When a neutral Au-on-As antisite defect in strontium gold arsenide SrAu$_4$As$_2$ (space group P4$_2$/mnm, No. 136) (cell size N$_{atoms}$ = 28) is calculated with DFT (PBEsol), the density of states within about 0.4 eV of the Fermi level is 0.328 states/eV per atom. We ran rSCAN on Cu$_2$SeTe (space group I$\bar{4}$2d, No. 122) and found that its density of states within about 0.4 eV of the Fermi level is 0.703 states/eV per atom. We ran DFT (LDA) on K2MoOF5 (space group I4mm) and found that its magnetic moment is 0.11 μB per atom. When the (010) surface of MnFe2Ga (space group Immm) (8.0 Å film) is calculated with DFT (PBEsol), the calculated band gap is 0.00 eV. When barium zinc oxide (space group P3$_1$21, No. 152) is calculated with r2SCAN+rVV10, the formation energy is -2.31 eV per atom. When Cu4CoSnSiS7 (space group P1) is calculated with DFT (r2SCAN) (remark: not the ground state), the hole mass (harmonic mean over directions) is 0.418 m_e, the shear modulus (Hill average) is 34.86 GPa, the Young's modulus (Hill average) is 91.63 GPa, the largest spin moment on one atom is 2.292 μB, the energy of mixing from Cu4CoSi2S7 and Cu4CoSn2S7 in the C2 structure is 2.834 meV/atom and the Poisson's ratio (Hill average) is 0.314. We ran DFT (r2SCAN) on an Ag dopant on a Hg site (site 2 of 2) in Hg$_2$GeTe$_4$ (space group I$\bar{4}$, No. 82) (sublattice concentration 1/10) and found that its lattice constant a is 6.152 Å, its lattice constant c is 12.29 Å, its mean distance from the doped site to its 4 nearest neighbours is 2.777 Å and its change in volume per atom is -1.097 %. We ran HISS on Z-phase TaCrN and found that its volume is 10.8 Å³ per atom. When the potassium barium molybdenum oxide K$_2$BaMo$_2$O$_8$ (space group R$\bar{3}$m, No. 166) is calculated with PBE0-1/3, the calculated widest gap near the Fermi level is 7.500 eV and the calculated gap between filled and empty levels is 7.500 eV. We ran DFT (PBEsol) on a S dopant on an O site in La$_5$B$_2$N$_4$O$_2$ (space group P$\bar{1}$, No. 2) (sublattice concentration 1/4) and found that its density of states within about 0.4 eV of the Fermi level is 0.248 states/eV per atom. We ran DFT (PBEsol) on a neutral O interstitial in cesium scandium mercury fluoride CsScHgF$_6$ (space group P312, No. 149) (27-atom supercell, elemental reference states) and found that its formation energy is 2.06 eV. We ran PBEsol+DMFT on the Cr-Mn-Co compound CrMn$_2$Co (space group P4/mmm, No. 123) and found that its largest lasting moment of a d shell in the paramagnet is 1.590 μB, its largest instantaneous moment of a d shell is 2.515 μB and its mass enhancement of the quasiparticles is 3.096.